DFT results

Compound, Symmetry, Functional, Remark, Result
CuHo2KSe4, Cmcm, HSE06 hybrid DFT, 4f levels left out, calculated least direct gap 1.94 eV; calculated band gap with spin-orbit coupling 1.69 eV
Ba16RhZr7O32, P4/mmm, r2SCAN0, -, calculated band gap 3.0 eV
Fe6NaGe6, Immm, r2SCAN meta-GGA, -, magnetic moment 0.0 μB per atom
Sc4Sb3, I-43d, r2SCAN+rVV10, -, shear modulus 42 GPa; Young's modulus 107 GPa